{"compound": "SiH2Cl2 adsorbed on Si-terminated MnP-type RhSi(011) (axes b < a < c) precovered with 4.4 CH2CHCH2 per nm²", "system": "lateral cell area: 1.58 nm²", "method": "rev-vdW-DF2", "adsorbate net charge from Bader charge analysis [e]": 0.00, "work function shift upon adsorption [eV]": -0.08, "highest adsorbate normal-mode frequency (harmonic approximation) [1/cm]": 2219}
{"compound": "aqueous cleavage of the Si-O bond of Si-OH at a corner of the cube Si8O12, whose other corners bear H (a cluster model of SiO2) by acid hydrolysis with H3O⁺", "system": "1 M etchant, 3 more waters treated explicitly, associative channel", "method": "r2SCAN-D4/SMD//B3LYP-D4", "remark": "this method missed its lab check; probably too high, as the hydronium must stay beside the bond", "free energy of the pre-reaction complex with respect to the isolated reactants at 25 °C [kJ mol⁻¹]": 31.2, "ΔG‡(TS1) relative to separated reactants (Si–O formation + 2 H transfers, 25 °C) [kJ mol⁻¹]": 85.1, "Gibbs free energy change for forming the intermediate adduct from the separated reactants at 25 °C [kJ mol⁻¹]": 79.4, "G_rel of the second TS (Si–O bond rupture with 2 H transfers, 25 °C, isolated reactants = 0) [kJ mol⁻¹]": 89.3, "ΔG of the product complex vs. separated reactants (25 °C) [kJ mol⁻¹]": 32.7}